Simulation summary

- phosphosilicate glass (PSG) with P:Si = 1:8 (Si32P4O74 model), reaction P-O + H2O → P-OH + H-O of one molecule with one P-O bond, a single typical 1.59 Å bond between the attacked P (bound to 4 O) and the leaving O (bound to 2 P, bond angle 133°): r²SCAN on r²SCAN+rVV10 geometries (remark: barely checked against measurements; the glass is a bond-switching model; probably about 0.2 eV too low, to judge by coupled cluster on molecules; the highest of 2 saddles; the H passes by way of another atom; a higher saddle may lie on the way) transition-state energy (relative to the free gas and the empty glass) 1.69 eV, activation barrier (from the molecule's lowest state beside the bond) 2.07 eV
- amorphous SiO2 with 4.1 OH per nm², reaction O-H* + Ru(EtCp)2 → O-Ru(EtCp)* + EtCpH (Ru(EtCp)2 = bis(ethylcyclopentadienyl)ruthenium) at a full inhibitor layer of dichlorodimethylsilane (bound by SiMe2Cl2 + H* → SiC2H6Cl* + HCl; 2.8 per nm²), 1.45 nm² cell: optB88-vdW//r²SCAN+rVV10 (remark: not checked against measurements; one patch of a glass that a learned potential made; the slab has a lower form) transition-state energy (relative to the separated reactants) 1.25 eV, activation barrier (from the adsorbed state) 2.10 eV, reaction energy (from the separated reactants to the adsorbed products) 0.89 eV, reaction energy (from the separated reactants to the separated products) 1.83 eV
- amorphous Si3N4 with 4.3 NH2 and 4.3 NH per nm², reaction [C5H7O2]* + Mo(CO)6 → [C5H7O2]Mo(CO)5* + CO at a full inhibitor layer of acetylacetone (enol) (bound by Hacac + NH2* → C5H7O2* + NH3; 3.4 per nm²), less one molecule per cell,, 1.16 nm² cell: r²SCAN+rVV10 (remark: not checked against measurements; an unconfirmed saddle; its edge-sharing tetrahedra may be unusually reactive; one patch of a glass that a learned potential made; the slab has a lower form) transition-state energy (relative to the separated reactants) 0.59 eV, activation barrier (from the adsorbed state) 1.24 eV
- amorphous MgSiO3, reaction Si-O + NH3 → Si-NH2 + H-O of one molecule with one Si-O bond, at one 1.61 Å bond picked as typical, with the attacked Si bonded to 4 O, and the leaving O to 1 Si and 3 Mg at angles of 82°, 99° and 113° to the bond: r²SCAN+rVV10 (remark: barely checked against measurements; a learned potential made the glass; other bonds change too; probably about 0.2 eV too low, to judge by coupled cluster on molecules; the search is unsure in glasses with a metal; the attacked bond doesn't fully break) transition-state energy (relative to the free gas and the empty glass) 2.42 eV
- amorphous Al2O3 film surface with an areal OH density of 7.2/nm², reaction O-[C3H9Si]* + Mo(MeCp)(CO)2(NO) → O-Mo(CO)2(NO)* + [C3H9Si]MeCp (Mo(MeCp)(CO)2(NO) = dicarbonyl(methylcyclopentadienyl)(nitrosyl)molybdenum) at a full inhibitor layer of (dimethylamino)trimethylsilane (bound by SiMe3(NMe2) + H* → SiC3H9* + C2H7N; 2.7 per nm²), A = 1.11 nm² per cell: r²SCAN+rVV10 (remark: not checked against measurements; one patch of a glass that a learned potential made; the slab has a lower form) transition-state energy (relative to the separated reactants) 2.48 eV, activation barrier (from the adsorbed state) 3.24 eV, reaction energy (from the separated reactants to the adsorbed products) 1.45 eV, reaction energy (from the separated reactants to the separated products) 2.39 eV
- amorphous Ta2O5 with 4.7 OH per nm², reaction [C4H9S]* + Ru(EtCp)2 → EtCp* + [C4H9S]Ru(EtCp) (Ru(EtCp)2 = bis(ethylcyclopentadienyl)ruthenium) at a full inhibitor layer of butanethiol (bound by BuSH + OH* → C4H9S* + H2O; 3.1 per nm²), less one molecule per cell,, 1.27 nm² cell: HSE06-D3(BJ)//r²SCAN+rVV10 (remark: not checked against measurements; from a constrained structure, not a true saddle; one patch of a glass that a learned potential made; the products lie above the transition state; the slab has a lower form) transition-state energy (relative to the separated reactants) 0.97 eV
- disordered RuO2 layer on Ru(0001), with 3.8 OH per nm² (a model of ruthenium's native oxide), reaction HfCl4 → HfCl3* + Cl* at a full inhibitor layer of acetic acid (bound by AcOH + OH* → C2H3O2* + H2O; 3.8 per nm²), less one molecule per cell,, A = 1.57 nm² per cell: rev-vdW-DF2//r²SCAN+rVV10 (remark: not checked against measurements; its electronic state is in doubt; one patch of a glass that a learned potential made; the reference layer relaxed to a lower form) transition-state energy (relative to the separated reactants) -1.04 eV, activation barrier (from the adsorbed state) 0.40 eV, shift of the transition-state energy by the inhibitor (inhibited less uninhibited surface, each at its best site) 0.60 eV, reaction energy (from the separated reactants to the adsorbed products) -1.03 eV
- bare C54-phase TiSi2(001), reaction Hf(NMe2)4 → Hf(NMe2)3* + NMe2* (Hf(NMe2)4 = tetrakis(dimethylamido)hafnium) at a full inhibitor layer of butanethiol (bound by BuSH → C4H9S* + H*; 5.1 per nm²), A = 1.57 nm² per cell: optB88-vdW//r²SCAN+rVV10 (remark: not checked against measurements; a surface atom is drawn up, over an unknown barrier; from a constrained structure, not a true saddle; includes a rearrangement of the surface; other bonds change too; the inhibitors move aside, over an unknown barrier; the slab has a lower form) transition-state energy (relative to the separated reactants) 2.65 eV, activation barrier (from the adsorbed state) 3.42 eV, shift of the transition-state energy by the inhibitor (inhibited less uninhibited surface, each at its best site) 5.35 eV
- hydrogenated amorphous silicon carbonitride (SiCN:H) with 39% H (modelled as Si36N22C28H54), reaction Si-H + HF → Si-F + H2 of one molecule with one Si-H bond, mean over 3 typical bonds: r²SCAN+rVV10 (remark: barely checked against measurements; the glass is a bond-switching model; probably about 0.2 eV too low, to judge by coupled cluster on molecules) transition-state energy (relative to the free gas and the empty glass) 1.10 eV, activation barrier (from the molecule's lowest state beside the bond) 1.54 eV
- amorphous-phase Al2SiO5, reaction Si-O + NH3 → Si-NH2 + H-O of one molecule with one Si-O bond, for cleavage of one typical 1.57 Å bond between the Si under attack (bound to 4 O) and the departing O (bound to 1 Si and 1 Al, bond angle 162°): PBE0-D3(BJ) on r²SCAN+rVV10 geometries (remark: barely checked against measurements; a learned potential made the glass; other bonds change too; probably about 0.2 eV too low, to judge by coupled cluster on molecules; the search is unsure in glasses with a metal; the attacked bond doesn't fully break) transition-state energy (relative to the free gas and the empty glass) 1.99 eV
- amorphous-phase Si4O5N2, reaction Si-O + HF → Si-F + H-O of one molecule with one Si-O bond, a single typical 1.62 Å bond between the attacked Si (bound to 4 O) and the leaving O (bound to 2 Si, bond angle 131°): r²SCAN on r²SCAN+rVV10 geometries (remark: barely checked against measurements; a learned potential made the glass; probably about 0.2 eV too low, to judge by coupled cluster on molecules) transition-state energy (relative to the free gas and the empty glass) 1.15 eV, activation barrier (from the molecule's lowest state beside the bond) 1.50 eV
- bare Cu(111), reaction [C2H3O2]* + HfI4 → I* + [C2H3O2]HfI3* at a full inhibitor layer of acetic acid (bound by AcOH → C2H3O2* + ½ H2; 6.7 per nm²), less one molecule per cell,, 1.48 nm² cell: optB88-vdW//r²SCAN+rVV10 (remark: not checked against measurements; the top may be a constrained point on the way into the layer) transition-state energy (relative to the separated reactants) 0.01 eV
- amorphous-phase LaAlO3, reaction La-O + NH3 → La-NH2 + H-O of one molecule with one La-O bond, site-averaged over 3 representative bonds: rev-vdW-DF2 on r²SCAN+rVV10 geometries (remark: barely checked against measurements; a learned potential made the glass; probably about 0.2 eV too low, to judge by coupled cluster on molecules; the search is unsure in glasses with a metal; at some sites the attacked bond doesn't fully break; at some sites a higher saddle may lie on the way) transition-state energy (relative to the free gas and the empty glass) 1.95 eV
- bare tungsten(110), reaction Mo(CO)6 → Mo(CO)6* (between the inhibitors) at a full inhibitor layer of bis(dimethylamino)dimethylsilane (bound by SiMe2(NMe2)2 → SiC4H12N* + C2H6N*; 1.3 per nm²), A = 1.48 nm² per cell: optB88-vdW//r²SCAN+rVV10 (remark: not checked against measurements; the inhibitors move aside, over an unknown barrier; the top may be a constrained point on the way into the layer) transition-state energy (relative to the separated reactants) 0.04 eV, activation barrier (from the adsorbed state) 0.59 eV
- bare TiN(100), reaction WF6 → WF5* + F* at a full inhibitor layer of aniline (bound by aniline → C6H6N* + ½ H2; 4.5 per nm²), 1.78 nm² cell: rev-vdW-DF2//r²SCAN+rVV10 (remark: not checked against measurements; from a constrained structure, not a true saddle; the top may be a constrained point on the way into the layer) transition-state energy (relative to the separated reactants) 1.13 eV, shift of the transition-state energy by the inhibitor (inhibited less uninhibited surface, each at its best site) 3.49 eV
- bare ruthenium(0001), reaction Ru(tmm)(CO)3 → Ru(tmm)(CO)2* + CO* (Ru(tmm)(CO)3 = tricarbonyl(trimethylenemethane)ruthenium) at a full inhibitor layer of trichloro(propyl)silane (bound by Si(nPr)Cl3 → SiC3H7Cl* + 2 Cl*; 1.3 per nm²), A = 1.57 nm² per cell: r²SCAN+rVV10 (remark: not checked against measurements; a higher saddle may lie on the way; the inhibitors move aside, over an unknown barrier) transition-state energy (relative to the separated reactants) -3.23 eV, shift of the transition-state energy by the inhibitor (inhibited less uninhibited surface, each at its best site) 0.71 eV